Computed values

| Formula | Symmetry | System | observed | Method | Remark | Result |
|---|---|---|---|---|---|---|
| Sc₄Nb₆Ge₅As | Amm2 | two widely spaced dopants | - | r2SCAN+rVV10 | - | average DOS within approximately ±0.4 eV of the Fermi level 0.498 states/eV per atom; defect pairing energy (negative when pairing is favourable) 0.001 eV |
| Ca-Sc-Bi compound CaScBi₂ | R3̄m | - | - | WC | doubtful: it includes the strain energy of another functional's geometry | E_form -0.7 eV per atom |
| Na₂Li₂PbSb₂ (sodium lithium lead antimonide) | R3̄m | (0001) slab, 8.4-Å-thick slab | - | TASK | - | CBM depth below vacuum 0.6 eV |
| Zr₃Te (zirconium telluride) | P4/mmm | (1 1 0) slab, 10.5-Å-thick slab | - | r2SCAN+D3(BJ)-ATM | - | vacuum work function 3.8 eV |
| La₄Zn₃Si₅ (lanthanum zinc silicide) | P6̄m2 | Al incorporated on the Zn sublattice (AlZn) (site 2 of 2), 1-in-9 replacement | - | DFT (PBEsol) | - | average DOS within approximately ±0.4 eV of the Fermi level 0.443 states/eV per atom |
| Dy-Al compound DyAl₃ | Pm3̄m | - | - | HISS | - | net magnetic moment μ 1.1 μB per atom |
| B2 MnPd | Pm-3m | - | MnPd (P4/mmm): ordered moment = 4.4 μB (for Mn, neutron diffraction) | v2-sregTM | not the ground state | average DOS within approximately ±0.4 eV of the Fermi level 0.506 states/eV per atom; spin polarization ratio near the Fermi energy -39.12 %; largest local magnetic moment (spin contribution) 3.999 Bohr magnetons |
| Mn2Ge | I4/mmm | (001) surface, 12.3 Å film | - | DFT (r2SCAN) | - | average DOS within approximately ±0.2 eV of the Fermi level 0.595 states/eV per atom; spin polarization ratio near the Fermi energy 26.80 %; largest local magnetic moment (spin contribution) 3.176 Bohr magnetons |
| Zr-Zn compound Zr₂Zn₃ | P4/mbm | - | - | MACE-MPA-0 (machine-learned potential) | - | E_form -0.2 eV per atom |
| Pb₄SnSSe₄(0 1 0) surface | C2/m | 8.5-Å-thick slab | - | optB88-vdW | doubtful: it includes the strain energy of another functional's geometry | surface energy γ 0.5 J m⁻² |
| BaCa₃Sn₂Sb₄ (barium calcium tin antimonide) | C2 | - | - | hybrid DFT (HSE06) | - | calculated band gap 0.0 eV |
| SrHF(1 0 0) surface | P4/nmm | 14.3-Å-thick slab | - | MS0 | - | CBM depth below vacuum 0.6 eV |
| HRhS₂ | Pmn2₁ | 2D form, 2-layer | - | GW (G₀W₀@r2SCAN) | - | calculated band gap 1.4 eV |
| L12 TiPt₃ | Pm3̄m | Bi incorporated on the Pt sublattice (BiPt), 1-in-24 replacement | - | r2SCAN+rVV10 | - | substitution energy 3.9 eV |
| Ca4InSb | P4/mmm | neutral Sb-on-Ca antisite, 24-atom cell | - | DFT (PBEsol) | - | average DOS within approximately ±0.4 eV of the Fermi level 0.474 states/eV per atom |
| Ta5Mn4Fe | P4/mmm | - | - | HISS | doubtful | average DOS within approximately ±0.2 eV of the Fermi level 0.216 states/eV per atom |
| YbCoIn5 | P4/mmm | neutral Co interstitial, 28-atom cell | - | DFT (r2SCAN) | doubtful | total spin magnetic moment of the cell 2.346 Bohr magnetons |
| Fe-Cu-Al compound FeCuAl | P4/nmm | (1 0 0) slab, 5.8-Å-thick slab | - | DFT (PBEsol) | - | surface energy γ 2.2 J m⁻² |
| CsSbF₄(1 0 0) surface | C2 | 11.3-Å-thick slab | - | hybrid DFT (HSE06) | - | CBM depth below vacuum 1.9 eV |
| Sr₃Si₂As₄(0 0 1) surface | C2/c | 9.3-Å-thick slab | - | DFT (r2SCAN) | - | surface energy γ 0.5 J m⁻² |
| Mg-La-Ag compound MgLaAg₂ | P6₃/mmc | (101̄0) slab, 4.2-Å-thick slab | - | TM | - | vacuum work function 3.1 eV |
| Ag-Ga-Al compound Ag₃Ga₂Al₆ | R3̄m | neutral native Ga interstitial (Gaᵢ), supercell of 44 atoms | - | DFT (PBEsol) | - | average DOS within approximately ±0.4 eV of the Fermi level 0.347 states/eV per atom |
| FeGe₃ (iron germanide) | P1̄ | neutral Ge-site vacancy (VGe) (site 2 of 3), supercell of 32 atoms | - | DFT-LDA | - | total spin magnetic moment of the cell 0.001 Bohr magnetons; largest local magnetic moment (spin contribution) 0.001 Bohr magnetons |
| SnGe₆Si | I4̄ | - | - | GW (G₀W₀@r2SCAN) | - | calculated largest gap near EF 0.802 eV; calculated electronic gap between occupied and empty levels 0.802 eV |
| CaV₂O₅ (calcium vanadium oxide) | P2₁/m | - | - | PBE0-1/3 | - | calculated electronic gap between occupied and empty levels 5.373 eV; largest local magnetic moment (spin contribution) 0.796 Bohr magnetons |
| Li₂ThTl₂S₄ (lithium thorium thallium sulfide) | C2/m | Sb incorporated on the S sublattice (SbS) (next to 1 Li), 1-in-16 replacement | - | hybrid DFT (HSE06) | - | calculated largest gap near EF 0.918 eV; calculated electronic gap between occupied and empty levels 0.567 eV; total spin magnetic moment of the cell 1 Bohr magnetons; largest local magnetic moment (spin contribution) 0.427 Bohr magnetons |
| Y-Zr-Zn compound YZrZn₂ | P4/mmm | (1 1 0) slab, 7.2-Å-thick slab | - | HISS | - | vacuum work function 3.8 eV |
| TmCo₂Ge₂ (thulium cobalt germanide) | I4/mmm | (1 0 0) slab, 3.9-Å-thick slab | - | DFT (PBEsol) | - | average nearest-neighbor distance 2.409 Å; separation of the film's two opposite outermost atomic planes 2.696 Å; shortest interatomic distance d_min 2.329 Å |
| Zr₃NbS₈ (zirconium niobium sulfide) | R3̄m | 2D form, 2-layer | - | DFT-LDA | - | vacuum work function 5.7 eV |
| Au-Cu-In compound Au₂CuIn | I4/mmm | - | - | DFT-LDA | - | calculated band gap 0.0 eV |
| Mn-Al compound MnAl₄ | I4/m | (1 1 0) slab, 13.2-Å-thick slab | - | DFT (PBEsol) | - | net magnetic moment μ 0.4 μB per atom |
| CdZn5Te6 | R3 | Ga substituting for Zn (site 3 of 3), 1 in 20 | - | DD-r2SCANH | - | calculated largest gap near EF 1.395 eV; largest local magnetic moment (spin contribution) 0.207 Bohr magnetons |